An In atom (neighbours O at 2.04, 2.13 and 2.26 Å; nearest metal Ga at 3.26 Å; 3.55 Å from the defect) with the most spin in its sphere at an O vacancy holding one H (charge 0; as H on metal; the missing O was bonded to 2 In, 1 Ga and 1 Zn; nearest metals Ga at 1.8 Å, Zn at 1.8 Å, In at 2.3 Å, In at 3.5 Å and In at 3.6 Å) in amorphous InGaZnO4 quenched at 270 K/ps was studied in HSE06 on r²SCAN geometries (remark: not checked against measurements; a learned potential made the glass; this method's Ga and In couplings were 30 to 70% too small in two measured radicals; the isotropic part lacks core polarization; this form is never the stable one in HSE06), where its Fermi contact term for ¹¹⁵In equals 4895 MHz, its ¹¹⁵In HFCC (smallest-magnitude principal component) equals 4797 MHz, its ¹¹⁵In hyperfine coupling tensor principal component (intermediate in magnitude) equals 4800 MHz and its ¹¹⁵In A-tensor principal value (largest by absolute value) equals 5087 MHz.